Simulation summary

With r2SCAN with semicore states, we obtain for an In atom (bonded to 6 O at 2.12 to 2.28 Å) in a-InZnO (In:Zn = 2:1) (defect-free, quenched sample 7) (remark: such values missed their lab check, which had only other elements; a learned potential made the glass) a nuclear quadrupole interaction constant C_Q(¹¹⁵In) of -180 MHz.

Calculations on an In atom (bonded to 6 O; 3.37 Å from the defect) at an O vacancy (charge +2; the missing O was bonded to 3 In; nearest metals In at 2.0 Å, In at 2.1 Å, In at 2.2 Å, In at 3.4 Å and In at 3.6 Å) in amorphous In2O3 with r2SCAN meta-GGA (remark: such values missed their lab check, which had only other elements; a learned potential made the glass) yield a nuclear quadrupole interaction constant C_Q(¹¹⁵In) of -233 MHz and a ηQ of 0.87.

With HSE06 on r2SCAN geometries, we obtain for an In atom (neighbours O at 2.14, 2.17, 2.19, 2.23, 2.30 and 2.34 Å; nearest metal In at 3.10 Å; 2.68 Å from the defect) at interstitial H (charge +1; as a hydroxyl; nearest metals In at 2.4 Å, In at 2.4 Å, In at 2.7 Å, Ga at 2.7 Å and Ga at 2.9 Å) in a-InGaO (In:Ga = 2:1) (remark: such values missed their lab check, which had only other elements; a learned potential made the glass) a nuclear quadrupole interaction constant C_Q(¹¹⁵In) of 56 MHz and a ηQ of 0.46.

Calculations on an In atom (bonded to 7 O; 3.62 Å from the defect) at an O vacancy (charge 0; the missing O was bonded to 3 In and 1 Zn; nearest metals In at 2.0 Å, In at 2.2 Å, In at 2.5 Å, Zn at 3.3 Å and In at 3.5 Å) in a-InZnO (In:Zn = 5:1) with HSE06 on r2SCAN geometries (remark: such values missed their lab check, which had only other elements; a learned potential made the glass; it may ionize in a larger cell; the sign means little, as η is near 1) yield a nuclear quadrupole interaction constant C_Q(¹¹⁵In) of 186 MHz.

With r2SCAN meta-GGA, we obtain for an In atom (bonded to 4 O; 3.95 Å from the defect) at an O vacancy holding two H (charge 0; as two H on metals; the missing O was bonded to 3 In; nearest metals In at 1.9 Å, In at 2.1 Å, In at 2.3 Å, In at 3.1 Å and Ga at 3.4 Å) in a-InGaZnO (In:Ga:Zn = 2:1:1) (remark: such values missed their lab check, which had only other elements; a learned potential made the glass) a nuclear quadrupole interaction constant C_Q(¹¹⁵In) of 132 MHz and a ηQ of 0.55.

Calculations on an In atom (bonded to 4 O and 1 H; to 5 O without the defect; 1.94 Å from the defect) at an O vacancy holding one H (charge -1; as H on metal; the missing O was bonded to 4 In; nearest metals In at 2.0 Å, In at 2.4 Å, Zn at 2.6 Å, In at 2.8 Å and In at 2.8 Å) in a-InGaZnO (In:Ga:Zn = 10:1:1) with HSE06 on r2SCAN geometries (remark: such values missed their lab check, which had only other elements; a learned potential made the glass; it may ionize in a larger cell; metals trap two of the electrons, and in HSE06 such forms are almost never as stable as charge +1; includes a lasting rearrangement of the glass) yield a nuclear quadrupole interaction constant C_Q(¹¹⁵In) of 347 MHz.

With HSE06 on r2SCAN geometries, we obtain for an In atom (bonded to 5 O; 3.51 Å from the defect) at an O vacancy with one H 3.9 Å away (charge +1; as H on metal; the missing O was bonded to 1 In and 3 Zn; the metals nearest to the vacant site are Zn at 2.0 Å, Zn at 2.1 Å, Zn at 2.4 Å, In at 2.5 Å and In at 3.0 Å) in a-InGaZnO (In:Ga:Zn = 3:1:1) (remark: such values missed their lab check, which had only other elements; a learned potential made the glass; the sign means little, as η is near 1) a nuclear quadrupole interaction constant C_Q(¹¹⁵In) of 158 MHz.

Calculations on an In atom (with a share of the trapped electrons; neighbours O at 2.12, 2.15, 2.17 and 2.21 Å; nearest metal In at 2.91 Å; 3.73 Å from the defect) at an O vacancy holding one H (charge -1; as H on metal; the missing O was bonded to 2 In and 2 Zn; nearest metals Zn at 1.7 Å, Zn at 2.0 Å, In at 2.3 Å, In at 2.4 Å and Ga at 3.5 Å) in amorphous In-Ga-Zn oxide (In:Ga:Zn = 5:1:3) with HSE06 on r2SCAN geometries (remark: such values missed their lab check, which had only other elements; a learned potential made the glass; it may ionize in a larger cell; metals trap two of the electrons, and in HSE06 such forms are almost never as stable as charge +1) yield a nuclear quadrupole interaction constant C_Q(¹¹⁵In) of -108 MHz and a ηQ of 0.25.

Calculations on an In atom (with a share of the trapped electrons; neighbours O at 2.17, 2.20, 2.23, 2.24 and 2.24 Å; nearest metal Zn at 3.17 Å; 2.1 Å from the defect) at an O vacancy (charge 0; the missing O was bonded to 2 In and 2 Zn; nearest metals Zn at 1.7 Å, In at 2.1 Å, In at 2.1 Å, Zn at 2.7 Å and Zn at 3.3 Å) in amorphous In-Zn oxide (In:Zn = 1:2) with r2SCAN meta-GGA (remark: such values missed their lab check, which had only other elements; a learned potential made the glass; it may ionize in a larger cell) yield a nuclear quadrupole interaction constant C_Q(¹¹⁵In) of -138 MHz and a ηQ of 0.62.

With LAK on r2SCAN geometries, we obtain for an In atom (bonded to 7 O; to 6 O without the defect; 3.96 Å from the defect) at an O vacancy holding two H (charge 0; as two H on metals; the missing O was bonded to 2 Ga and 1 Zn; nearest metals Ga at 1.7 Å, Zn at 2.6 Å, Ga at 2.6 Å, Ga at 3.1 Å and Ga at 3.1 Å) in a-InGaZnO (In:Ga:Zn = 1:2:1) (remark: such values missed their lab check, which had only other elements; a learned potential made the glass; includes a lasting rearrangement of the glass) a nuclear quadrupole interaction constant C_Q(¹¹⁵In) of -156 MHz.

Calculations on an In atom (bonded to 5 O at 2.07 to 2.19 Å) in a-InGaZnO (In:Ga:Zn = 2:3:1) (defect-free, quenched sample 8) with LAK on r2SCAN geometries (remark: such values missed their lab check, which had only other elements; a learned potential made the glass) yield a nuclear quadrupole interaction constant C_Q(¹¹⁵In) of 181 MHz.

Calculations on an In atom (bonded to 6 O; 3.78 Å from the defect) at an O vacancy holding one H (charge -1; as H on metal; the missing O was bonded to 1 In, 1 Ga and 1 Zn; nearest metals In at 1.7 Å, Ga at 1.8 Å, Ga at 2.7 Å, Ga at 3.1 Å and In at 3.7 Å) in a-InGaZnO (In:Ga:Zn = 3:2:1) with LAK on r2SCAN geometries (remark: such values missed their lab check, which had only other elements; a learned potential made the glass; metals trap two of the electrons, and in HSE06 such forms are almost never as stable as charge +1; includes a lasting rearrangement of the glass) yield a nuclear quadrupole interaction constant C_Q(¹¹⁵In) of -183 MHz.

With r2SCAN meta-GGA, we obtain for an In atom (bonded to 4 O; to 6 O without the defect; 2.23 Å from the defect) at an O vacancy holding one H (charge -1; as H on metal; the missing O was bonded to 4 In; nearest metals In at 1.5 Å, In at 2.1 Å, In at 2.2 Å, In at 2.5 Å and Zn at 3.7 Å) in amorphous In-Ga-Zn oxide (In:Ga:Zn = 5:1:6) (remark: such values missed their lab check, which had only other elements; a learned potential made the glass; it may ionize in a larger cell; metals trap two of the electrons, and in HSE06 such forms are almost never as stable as charge +1) a nuclear quadrupole interaction constant C_Q(¹¹⁵In) of -254 MHz and a ηQ of 0.89.

Calculations on an In atom (bonded to 5 O at 2.06 to 2.33 Å) in a-InGaZnO (In:Ga:Zn = 4:1:1) (defect-free, quenched sample 7) with r2SCAN with semicore states (remark: such values missed their lab check, which had only other elements; a learned potential made the glass) yield a nuclear quadrupole interaction constant C_Q(¹¹⁵In) of -219 MHz.

With r2SCAN meta-GGA, we obtain for an In atom (bonded to 5 O; 2.99 Å from the defect) at an O vacancy with one H 2.2 Å away (charge -1; as H on metal; the missing O was bonded to 2 In and 1 Zn; the metals nearest to the vacant site are Zn at 1.7 Å, In at 1.7 Å, In at 1.9 Å, Zn at 3.1 Å and Zn at 3.5 Å) in a-InZnO (In:Zn = 1:1) (remark: such values missed their lab check, which had only other elements; a learned potential made the glass; it may ionize in a larger cell; metals trap two of the electrons, and in HSE06 such forms are almost never as stable as charge +1) a nuclear quadrupole interaction constant C_Q(¹¹⁵In) of 140 MHz and a ηQ of 0.22.

Calculations on an In atom (bonded to 5 O; 3.80 Å from the defect) at interstitial H (charge -1; as H on metal; nearest metals In at 1.8 Å, Ga at 2.5 Å, Ga at 2.7 Å, Ga at 2.9 Å and Ga at 3.0 Å) in a-InGaO (In:Ga = 1:5) with r2SCAN meta-GGA (remark: such values missed their lab check, which had only other elements; a learned potential made the glass; usually not the lowest form at this charge) yield a nuclear quadrupole interaction constant C_Q(¹¹⁵In) of 300 MHz and a ηQ of 0.39.

Calculations on an In atom (bonded to 6 O; 3.54 Å from the defect) at an O vacancy with one H 3.4 Å away (charge -1; as H on metal; the missing O was bonded to 4 Zn; the metals nearest to the vacant site are In at 1.8 Å, Zn at 1.9 Å, Zn at 1.9 Å, Zn at 2.7 Å and Zn at 3.1 Å) in a-InZnO (In:Zn = 1:3) with LAK on r2SCAN geometries (remark: such values missed their lab check, which had only other elements; a learned potential made the glass; it may ionize in a larger cell; metals trap two of the electrons, and in HSE06 such forms are almost never as stable as charge +1) yield a nuclear quadrupole interaction constant C_Q(¹¹⁵In) of -206 MHz.

Calculations on an In atom (bonded to 6 O at 2.06 to 2.31 Å) in amorphous In-Ga-Zn oxide (In:Ga:Zn = 2:1:3) (defect-free, quenched sample 6) with LAK on r2SCAN geometries (remark: such values missed their lab check, which had only other elements; a learned potential made the glass) yield a nuclear quadrupole interaction constant C_Q(¹¹⁵In) of -163 MHz.

With LAK on r2SCAN geometries, we obtain for an In atom (bonded to 6 O at 2.05 to 2.62 Å) in amorphous In-Ga oxide (In:Ga = 1:2) (defect-free, quenched sample 3) (remark: such values missed their lab check, which had only other elements; a learned potential made the glass) a nuclear quadrupole interaction constant C_Q(¹¹⁵In) of 397 MHz.

Calculations on an In atom (bonded to 5 O; 3.17 Å from the defect) at interstitial H (charge -1; as a hydroxyl; nearest metals Ga at 2.3 Å, In at 2.6 Å, In at 2.8 Å, In at 2.8 Å and Ga at 3.0 Å) in a-InGaZnO (In:Ga:Zn = 3:1:2) with LAK on r2SCAN geometries (remark: such values missed their lab check, which had only other elements; a learned potential made the glass; it may ionize in a larger cell; metals trap two of the electrons, and in HSE06 such forms are almost never as stable as charge +1) yield a nuclear quadrupole interaction constant C_Q(¹¹⁵In) of -250 MHz.

Calculations on an In atom (bonded to 6 O at 2.18 to 2.39 Å) in a-InGaO (In:Ga = 3:1) (defect-free, quenched sample 5) with r2SCAN with semicore states (remark: such values missed their lab check, which had only other elements; a learned potential made the glass) yield a nuclear quadrupole interaction constant C_Q(¹¹⁵In) of 189 MHz.

Calculations on an In atom (bonded to 5 O and 1 H; to 5 O without the defect; 2.02 Å from the defect) at an O vacancy with one H 2.4 Å away (charge -1; as H on metal; the missing O was bonded to 1 In and 2 Ga; the metals nearest to the vacant site are Ga at 1.3 Å, In at 1.9 Å, Ga at 2.2 Å, Ga at 3.6 Å and In at 3.6 Å) in a-InGaO (In:Ga = 1:1) with HSE06 on r2SCAN geometries (remark: such values missed their lab check, which had only other elements; a learned potential made the glass; metals trap two of the electrons, and in HSE06 such forms are almost never as stable as charge +1) yield a nuclear quadrupole interaction constant C_Q(¹¹⁵In) of 283 MHz.